First-principles data

Within r2SCAN+rVV10, the etch step F2(g) → F (on a further Ge and a further Ge) + F (on its neighbour Si), with the surface's Ge-Ge parted (the first reaction of F2 near the Ge-Si back bond of (*Si)2GeF2; once the site has reacted with 1 F2) on Si0.5Ge0.5(100)(2×1) with one F per dimer atom (1.22 nm² cell, Ge site starting with 1.72 and 1.77 Å bonds to F and 2.39 and 2.40 Å bonds to Si) (remark: this method missed its lab check on barriers; another bond may react more easily; one random arrangement of the alloy; the saddle may be that of another motion) is found to have an activation barrier (from the adsorbed state) of 0.04 eV, a transition-state energy (relative to the separated reactants) of -0.20 eV, a reverse barrier of 5.21 eV and an overall barrier (largest rise from any state to a later one) of 0.04 eV.

The reaction [C5H9O2]* + HfCl4 → Cl* + [C5H9O2]HfCl3 at a full inhibitor layer of pivalic acid (bound by tBuCOOH + OH* → C5H9O2* + H2O; 2.8 per nm²) on amorphous SiO2 with 4.1 OH per nm² (1.45 nm² cell) was studied in optB88-vdW//r2SCAN+rVV10 (remark: not checked against measurements; one patch of a glass that a learned potential made; the slab has a lower form), where its reaction energy (from the separated reactants to the adsorbed products) equals -0.86 eV and its reaction energy (from the separated reactants to the separated products) equals 0.41 eV.